Calculated properties

We ran HSE06 on CdO6SrTaY (space group F-43m) and found that its density is 6.756 g/cm³, its mean distance to the nearest neighbour is 2.162 Å, its lattice constant a is 8.225 Å and its mean distance from the Cd site to its 6 nearest neighbours is 2.164 Å.
When NbW2 (space group Cmcm) is calculated with r²SCAN, the density is 15.45 g/cm³, the mean distance to the nearest neighbour is 2.738 Å, the lattice constant a is 3.201 Å, the lattice constant b is 13.64 Å, the lattice constant c is 4.534 Å and the mean distance from the Nb site to its 8 nearest neighbours is 2.794 Å.
When MnNi5 (space group Cmmm) is calculated with PBEsol, the density is 9.052 g/cm³, the mean distance to the nearest neighbour is 2.452 Å, the lattice constant a is 3.483 Å, the lattice constant b is 10.48 Å, the lattice constant c is 3.502 Å and the mean distance from the Mn site to its 12 nearest neighbours is 2.474 Å.
When C4H6N2O2Ge (space group Pmmn) is calculated with HSE06+D3, the density is 1.806 g/cm³, the mean distance to the nearest neighbour is 1.176 Å, the lattice constant a is 7.098 Å, the lattice constant b is 9.038 Å, the lattice constant c is 5.353 Å and the mean distance from the O site to its first shell of neighbours is 1.181 Å.
When SnGeO3 (space group P21/m) is calculated with HSE06+D3, the density is 5.321 g/cm³, the mean distance to the nearest neighbour is 1.816 Å, the lattice constant a is 6.744 Å, the lattice constant b is 3.099 Å, the lattice constant c is 7.166 Å and the β of the conventional cell is 94.04 °.
When AsInO3 (space group Pnma) is calculated with r²SCAN, the density is 6.285 g/cm³, the mean distance to the nearest neighbour is 1.882 Å, the lattice constant a is 6.138 Å, the lattice constant b is 7.921 Å, the lattice constant c is 5.168 Å and the mean distance from the As site to its 8 nearest neighbours is 2.543 Å.
We ran PBEsol on As2S3 (space group P21/m) and found that its density is 3.828 g/cm³, its mean distance to the nearest neighbour is 2.406 Å, its lattice constant a is 6.599 Å, its lattice constant b is 3.579 Å, its lattice constant c is 9.039 Å and its β of the conventional cell is 90.50 °. Experiment gives As2S3 (phase not stated) a density of 3.43 g/cm³ (300 K).
We ran r²SCAN on FePt3 (space group R-3m) and found that its density is 18.13 g/cm³, its mean distance to the nearest neighbour is 2.652 Å, its lattice constant a is 2.751 Å, its lattice constant c is 26.88 Å and its mean distance from the Fe site to its 12 nearest neighbours is 2.685 Å. Measurements on FePt3 (isoferroplatinum, Pm-3m) find a density of 18.41 g/cm³ (calculated from X-ray cell).
When CSi3 (space group P-4m2) is calculated with r²SCAN, the density is 2.722 g/cm³, the mean distance to the nearest neighbour is 2.061 Å, the lattice constant a is 3.427 Å, the lattice constant c is 4.999 Å and the mean distance from the C site to its 4 nearest neighbours is 1.992 Å.
When AuRuSr2Zn6 (space group C2/m) is calculated with r²SCAN, the density is 6.481 g/cm³, the mean distance to the nearest neighbour is 2.613 Å, the lattice constant a is 11.26 Å, the lattice constant b is 6.624 Å, the lattice constant c is 6.984 Å and the β of the conventional cell is 121.7 °.
We ran r²SCAN on GeSc4Sn3 (space group Pmm2) and found that its density is 5.575 g/cm³, its mean distance to the nearest neighbour is 2.873 Å, its lattice constant a is 4.051 Å, its lattice constant b is 4.195 Å, its lattice constant c is 10.67 Å and its mean distance from the Sn site to its 9 nearest neighbours is 3.000 Å.
When Ni5Si3 (space group Cmmm) is calculated with r²SCAN, the density is 7.345 g/cm³, the mean distance to the nearest neighbour is 2.344 Å, the lattice constant a is 6.333 Å, the lattice constant b is 7.341 Å, the lattice constant c is 3.673 Å and the mean distance from the Ni site to its first shell of neighbours is 2.497 Å.
When BiInPd4Sb2 (space group Cm) (ordered Cm structure) is calculated with r²SCAN, the density is 9.873 g/cm³, the mean distance to the nearest neighbour is 2.724 Å, the lattice constant a is 8.200 Å, the lattice constant b is 11.45 Å, the lattice constant c is 8.194 Å and the β of the conventional cell is 119.7 °.
When Au3F3O3Te (space group R3) is calculated with r²SCAN, the density is 8.392 g/cm³, the mean distance to the nearest neighbour is 2.042 Å, the lattice constant a is 6.079 Å, the lattice constant c is 15.27 Å and the mean distance from the Au site to its first shell of neighbours is 2.556 Å.
We ran HSE06 on LaO6Pb2Ta (space group R-3) and found that its density is 8.862 g/cm³, its mean distance to the nearest neighbour is 2.144 Å, its lattice constant a is 6.200 Å and its lattice constant c is 14.02 Å.
We ran r²SCAN on TaP (space group P63/mmc) and found that its density is 9.210 g/cm³, its mean distance to the nearest neighbour is 2.437 Å, its lattice constant a is 4.221 Å, its lattice constant c is 4.952 Å and its mean distance from the P site to its 5 nearest neighbours is 2.453 Å. Experiment gives TaP (tetragonal, I41md) a density of 11.15 g/cm³ (theoretical density).
We ran PBEsol on Fe4Ge2IrNi (space group P-4m2) and found that its density is 10.78 g/cm³, its mean distance to the nearest neighbour is 2.476 Å, its lattice constant a is 3.908 Å, its lattice constant c is 6.251 Å and its mean distance from the Ni site to its 8 nearest neighbours is 2.463 Å.
When NiCo3 (space group P4/nmm) is calculated with PBEsol, the density is 9.429 g/cm³, the mean distance to the nearest neighbour is 2.444 Å, the lattice constant a is 2.447 Å, the lattice constant c is 13.85 Å and the mean distance from the Co site to its first shell of neighbours is 2.473 Å.
We ran r²SCAN on Ba2F2MgSe2 (space group P-4m2) and found that its density is 4.776 g/cm³, its mean distance to the nearest neighbour is 2.628 Å, its lattice constant a is 4.228 Å, its lattice constant c is 9.626 Å and its mean distance from the Mg site to its 4 nearest neighbours is 2.625 Å.
We ran r²SCAN on BCSc6Si2 (space group C2/m) and found that its density is 3.202 g/cm³, its mean distance to the nearest neighbour is 2.426 Å, its lattice constant a is 11.71 Å, its lattice constant b is 3.487 Å, its lattice constant c is 8.863 Å and its β of the conventional cell is 90.98 °.
When Ba2Cl2CuO2 (space group I4/mmm) is calculated with r²SCAN, the density is 5.243 g/cm³, the mean distance to the nearest neighbour is 2.537 Å, the lattice constant a is 4.096 Å, the lattice constant c is 16.65 Å and the mean distance from the Ba site to its 4 nearest neighbours is 2.747 Å.
When Ca2HfSnPN3 (space group Pm) is calculated with r²SCAN, the density is 5.940 g/cm³, the mean distance to the nearest neighbour is 2.275 Å, the lattice constant a is 6.316 Å, the lattice constant b is 3.364 Å, the lattice constant c is 6.335 Å and the β of the conventional cell is 110.7 °.
When CO2 (space group P42/mnm) (P41212 starting geometry) is calculated with HSE06+D3, the density is 1.607 g/cm³, the mean distance to the nearest neighbour is 1.162 Å, the lattice constant c is 4.819 Å and the shortest distance from C to another atom is 1.162 Å. Experiment gives CO2 (solid, Pa-3) a density of 1564 kg/m³, or 1.564 g/cm³ (194.25 K, solid at equilibrium with its vapour).
We ran r²SCAN on LaO9ScY4 (space group Cm) and found that its density is 5.487 g/cm³, its mean distance to the nearest neighbour is 2.220 Å, its lattice constant a is 13.89 Å, its lattice constant b is 3.495 Å, its lattice constant c is 8.614 Å and its β of the conventional cell is 98.44 °.
We ran r²SCAN on Co6Fe2La3Ni (space group R-3m) and found that its density is 8.203 g/cm³, its mean distance to the nearest neighbour is 2.542 Å, its lattice constant a is 5.136 Å, its lattice constant c is 25.00 Å and its mean distance from the La site to its first shell of neighbours is 3.154 Å.
We ran r²SCAN on HgNa (space group R-3m) (pressure: 4 GPa) and found that its density is 8.107 g/cm³, its mean distance to the nearest neighbour is 3.054 Å and its shortest distance from Hg to another atom is 3.054 Å.
When VSSe (space group Cm) is calculated with r²SCAN+D3(BJ), the density is 4.763 g/cm³, the mean distance to the nearest neighbour is 2.392 Å, the lattice constant a is 12.52 Å, the lattice constant b is 3.248 Å, the lattice constant c is 9.690 Å and the β of the conventional cell is 120.7 °.
When CdO4Sn3 (space group R-3m) is calculated with r²SCAN, the density is 7.097 g/cm³, the mean distance to the nearest neighbour is 2.474 Å, the lattice constant a is 3.506 Å, the lattice constant c is 70.25 Å and the mean distance from the Sn site to its 6 nearest neighbours is 2.530 Å.
We ran r²SCAN on BaSrZn6In (space group P-3m1) (P-3m1 order with 100% unlike pairs) and found that its density is 6.127 g/cm³, its mean distance to the nearest neighbour is 2.788 Å, its lattice constant a is 6.034 Å and its lattice constant c is 12.59 Å.
We ran PBEsol on FeMn8NiTi10 (space group I4/mmm) and found that its density is 6.757 g/cm³, its mean distance to the nearest neighbour is 2.535 Å, its lattice constant a is 4.158 Å, its lattice constant c is 29.36 Å and its mean distance from the Ni site to its 8 nearest neighbours is 2.566 Å.
We ran r²SCAN on NTiW (space group P4/nmm) and found that its density is 11.39 g/cm³, its mean distance to the nearest neighbour is 2.058 Å, its lattice constant a is 3.085 Å, its lattice constant c is 7.526 Å and its mean distance from the W site to its first shell of neighbours is 2.074 Å.
When Rb2TlAs (space group Amm2) is calculated with r²SCAN, the density is 4.668 g/cm³, the mean distance to the nearest neighbour is 3.223 Å, the lattice constant a is 4.418 Å, the lattice constant b is 5.450 Å, the lattice constant c is 13.30 Å and the mean distance from the Rb site to its 15 nearest neighbours is 4.135 Å.